DFT results

gas-phase dissociative ionization e⁻ + RhCp(PH3) → RhCp + PH3⁺ + 2 e⁻ | ωB97M-V//ωB97X-D3(BJ) (remark: not checked against measurements; a ground state's spin is unsure) | thermochemical threshold energy at 0 K: 11.24 eV
gas-phase dissociative electron attachment e⁻ + GaCl2(OMe) → GaCl2⁻ + OCH3 | CCSD(T)//ωB97X-D3(BJ) (remark: not checked against measurements) | thermochemical threshold energy at 0 K: 0.71 eV
fluorinated monoclinic ZrO2(-111), with 18.0 F per nm², band of the antisymmetric Zr-F stretch of F bonded to three Zr (mixed with the Zr-F stretch of F bonded to two Zr; 3 modes per cell), cell covering 1.3 square nanometres | r2SCAN+rVV10 (remark: such values missed their lab check in r2SCAN+rVV10) | harmonic wavenumber (intensity-weighted mean): 512 cm-1
OH-terminated α-Al₂O₃(0001) with 15.3 bridging OH nm⁻², band of the bend of OH bonded to two Al (the lower in wavenumber of 2 such; 5 modes per cell), cell covering 1.4 square nanometres | rev-vdW-DF2 (remark: such values missed their lab check in r2SCAN+rVV10) | harmonic wavenumber (intensity-weighted mean): 711 cm-1
rocksalt titanium carbide, B dopant on a C site (B_{C}) | RPBE (remark: not checked against measurements) | isotropic principal value of the elastic dipole (positive if it expands the crystal): 3.6 eV
(2×1)-reconstructed Si(100) surface with one Si–OH and one Si–H per dimer, all Si–OH on the same side of the row, I atom (bonded to Hf; one of 4 alike) of intact adsorbed HfI4, surface concentration Γ = 0.85 nm⁻² | r2SCAN ΔSCF on r2SCAN+rVV10 geometries (remark: its lab check passed, but had no case like this) | core-level I 3d5/2 binding energy (from the vacuum level of the adsorbate-free surface, calibrated to one measured line): 624.08 eV
gas-phase reaction SiI(CH3)3 → C2H6 + SiICH3 | r2SCAN-D4//PBE0-D3(BJ) (remark: not checked against measurements) | reaction enthalpy at 298 K: 253.9 kJ/mol
bare (111)-oriented iridium surface, C atom (bonded to 3 H and N; one of 2 alike) of intact adsorbed HNMe2, surface concentration Γ = 0.98 nm⁻² | r2SCAN+rVV10 | bond length C-H: 1.09 Å | bond length C-N: 1.48 Å | height above the adsorbate-free surface's top heavy atom: 3.0 Å